Calculated properties

| Compound | Space group | Case | Theory | Lattice parameter a [Å] | Cell length c [Å] | Average of the 10 shortest interatomic distances from the doping site [Å] | Volume change per atom [%] |
|---|---|---|---|---|---|---|---|
| Ni3TiSi8 | R-3m | silicon-site germanium (site 1 of 4), doped with 4.17% germanium | r²SCAN | 3.730 | 41.63 | 2.568 | 0.920 |